First-principles data

DFT-r2SCAN predicts that Sc$_3$Mn$_3$Al$_7$Si$_5$ (No. 194) (remark: The state that began with all its spins parallel has moments of quite other sizes, and lies 6.0 meV per spin above this order in r2SCAN, which is far less than in the model. So its spins don't follow the model, and none of these values can be relied on) has a Curie-Weiss temperature θ$_{CW}$ of -82 K.

DFT-r2SCAN predicts that YCu$_6$O$_8$Cl (No. 225) has a Curie-Weiss temperature θ$_{CW}$ of 89 K.

DFT-r2SCAN gives VNi$_2$P$_2$ (No. 164) a Curie-Weiss temperature θ$_{CW}$ of -77 K.

DFT-r2SCAN predicts that YSc2Se (Cmcm) has a Curie-Weiss temperature θ$_{CW}$ of 64 K.

DFT-r2SCAN predicts that CoNiZn$_2$ (No. 139) has a Curie-Weiss temperature θ$_{CW}$ of 70 K, a highest magnon speed of 54 km/s and a velocity of the slowest spin waves of 37 km/s.

DFT-r2SCAN predicts that Ti2InAl (Pmmn) has a Curie-Weiss temperature θ$_{CW}$ of 259 K.

r²SCAN+U predicts that EuGa$_2$Al$_2$ (No. 139) has a Curie-Weiss temperature θ$_{CW}$ of 35 K.

r²SCAN+U predicts that RbEu$_2$Br$_5$ (No. 140) has a Curie-Weiss temperature θ$_{CW}$ of 7.4 K.

DFT-r2SCAN predicts that TaVCo (Imma) has a Curie-Weiss temperature θ$_{CW}$ of 70 K.